revPBE gives In substituting for Pd in LiPd2Cu [Fm-3m] (1 in 16) a mean density of states in a window of roughly ±0.4 eV centred on EF of 0.350 states/eV per atom.

DFT-HSE06 predicts that the rhombohedral MgAl2N2 (11-20) surface [No. 166] (t_film = 6.1 Å) has an ionisation energy of 4.32 eV.

DFT-PBEsol predicts that monoclinic CdHg4ZnSe6 [No. 8] has a unit-cell edge length a of 7.394 Å, a length of lattice vector b of 12.80 Å, a unit cell dimension c of 7.399 Å, a density ρ of 7.313 g/cm³, a mean distance to the closest neighbouring atom of 2.560 Å and a conventional unit-cell parameter β of 109.4 degrees.

HSE06+D3(BJ)-ATM predicts that rhombohedral In4Ga4Sb3AsBi4 [No. 160] has a computed energy band gap of 0.00 eV.

DFT-PBEsol gives the CsCl-type ScRh (110) surface (t_film = 9.0 Å) a work function Φ of 4.11 eV.

DFT-HSE06 predicts that In substituting for Zn in ZnAl2O4 [I41/amd] (1 in 4) (remark: doubtful) has a cell spin magnetic moment of 0.500 μ_B and a largest atomic spin magnetic moment of 0.168 μ_B.

DFT-PBEsol predicts that α-Ge3N4 has a unit-cell edge length a of 8.230 Å and a unit cell dimension c of 5.951 Å. In the lab, Ge3N4 (P31c) shows a = 8.196, c = 5.93 Å (α).

DFT-PBEsol gives a P dopant on a S site (next to 2 Zr) in orthorhombic CaZrS3 [No. 62] (substituted fraction x = 1/24) a substitution energy of 2.45 eV.